Calculated properties

Within r²SCAN, an O interstitial near the Al$_{2}$O$_{3}$/GaN(0001) interface (0.1 Å into the amorphous Al2O3 from interface 2, the N face, (000-1), of GaN against Al2O3, bonded to 3 Al at charge 0, bonded to 3 Al at charge -2) (remark: one site in one model; includes a wider rearrangement of the stack; the defect moves or rebonds away from this site; not converged with the cell's size; its depth differs with its charge; the same calculation in HSE06 missed its lab check) is found to have a 0/-2 trap level above the GaN valence band edge of 0.83 eV.
Si substituting for Ga near the SiO$_{2}$/GaN interfaces on both polar faces (3.3 Å into the GaN from interface 1, the Ga face, (0001), of GaN against SiO2) was studied in HISS (remark: one site in one model; one charge is only metastable; the same calculation in HSE06 missed its lab check), where its 0/-1 trap level above the GaN valence band edge equals 4.17 eV.
an N vacancy with added H near the interface of pseudomorphic Al0.25Ga0.75N on GaN(0001) (1.0 Å into the Al0.25Ga0.75N from interface 1, the Ga face, (0001), of GaN against Al0.25Ga0.75N) was studied in TASK (remark: one site in one model; a metastable level in HSE06; the passivant doesn't stay bonded at the defect; its depth differs with its charge; the same calculation in HSE06 missed its lab check), where its +4/+3 trap level above the GaN valence band edge equals 0.20 eV.
interstitial H near the interface of Si3N4 on the polar faces of GaN (2.5 Å into the GaN from interface 2, the N face, (000-1), of GaN against Si3N4, bonded to 1 N at charge +1, bonded to 2 Ga at charge -1) was studied in HSE (remark: one site in one model; one charge is only metastable; the H stays a proton, with its electrons on the stack's own atoms; this method missed its lab check), where its +1/0 trap level above the GaN valence band edge equals 3.37 eV, its CTL (+1/0) depth below the GaN CBM equals -0.16 eV, its (+1/0) charge transition level above the a-Si$_{3}$N$_{4}$ VBM equals 3.10 eV and its depth of the (+1/0) defect level below the conduction band edge of amorphous Si$_{3}$N$_{4}$ equals 1.34 eV.